First-principles data

compound & space group & method & calculated bandgap energy [eV] & measured \\
\hline
Ga$_{4}$Si & No. 82 & r²SCAN & 0.00 & - \\
trimanganese silicide & No. 107 & r²SCAN & 0.00 & Mn3Si (Fm-3m): band gap 0 eV (metallic, no gap) \\